Computed values

formula	case	theory	remark	energy relative to the monoclinic film [meV per formula unit]
vacancy-compensated Sc-doped ZrO2 in the antipolar Pbca structure, 12.5% Sc on cation sites, 3.12% V_O on O sites	+2% biaxial strain relative to the polar phase's (111) plane, lowest-energy orientation for this phase, one Zr28Sc4O62 SQS cell	r²SCAN	not checked against measurements	-5.3